First-principles data

We ran r2SCAN on r2SCAN+rVV10 geometries on a freestanding (010)-oriented HfO2 thin film 6 cation layers thick, cut from the ferroelectric orthorhombic Pca2_1 phase (polar axis c, 2×1 cell, bare, doped with 2 Gd for Hf and 1 O vacancy per 53 Å² cell, dopants in the outermost cation layer at the face with the higher vacuum level before doping) (remark: not checked against measurements) and found that its dopant formation energy with bixbyite Gd2O3 as source and monoclinic HfO2 as sink is -0.181 eV per Gd and its vacuum-level shift on doping at the face where the level was initially higher minus that at the face where it was initially lower is -1.90 eV.